Simulation summary

MoCoB$_{2}$ [Pnma, #62] by SevenNet-l3i5 (machine-learned potential) (remark: without LO-TO splitting) → highest zone-center phonon frequency 863 cm⁻¹
CuAl2S3I [Cm] by PET-OMat-S (machine-learned potential) (remark: without LO-TO splitting) → highest zone-center phonon frequency 441 cm⁻¹